DFT results

Compound  Space group  Theory  Result
tetragonal Ti2Fe2Rh2GaAl  #115  HSE06  formation energy per atom -0.7 eV/atom
tetragonal TaPt2Al5  #139  HISS  volume per atom 15 Å³/atom